Simulation summary

KNb2S4 (P-6m2), (0001) surface, another cut / r²SCAN / surface formation energy: 0.65 J/m^2
Ba2Pt (P63/mmc), (10-10) surface / PBE (remark: perhaps lowered by a distortion) / surface formation energy: 0.10 J/m^2
intermetallic NbMo₂Re (No. 71), (001) surface plane / r²SCAN+rVV10 / surface formation energy: 3.25 J/m^2
Rb2PdBr4 (I4/mmm), (112) surface / r²SCAN+rVV10 / surface formation energy: 0.19 J/m^2
YPS₄ (No. 2), (01-1) surface plane / r²SCAN+rVV10 / surface formation energy: 0.26 J/m^2
lanthanum lutetium arsenide (LaLuAs) (No. 139), (001) surface plane / r²SCAN+rVV10 / surface formation energy: 0.86 J/m^2
yttrium beryllium germanide (YBeGe) (No. 194), (10-13) surface plane / r²SCAN+rVV10 / surface formation energy: 1.81 J/m^2
Mg2C (Fm-3m), (111) surface / r²SCAN+rVV10 / surface formation energy: 1.09 J/m^2